Calculated properties

## MgSc2S4 (100) (Fd-3m) on a BiOCl (001) (P4/nmm) substrate
r²SCAN+rVV10 results
work of separation: 0.288 J/m²
shortest distance across: 2.58 Å
interface dipole: 1.81 eV

## Au (111) (Fm-3m) on a CaWO4 (112) (I41/a) substrate
r²SCAN+rVV10 results
remark: this method failed a lab check: work of separation
work of separation: 0.491 J/m²

## Pmmn CuTe(001) on Cmc21 Si2N2O(110)
r²SCAN+rVV10 results
remark: this method failed a lab check: work of separation
work of separation: 0.353 J/m²

## RbCaF3 (100) (Pm-3m) on a SrTiO3 (100) (Pm-3m) substrate
r²SCAN+rVV10 results
work of separation: 1.13 J/m²
shortest distance across: 2.02 Å
interface dipole: -1.72 eV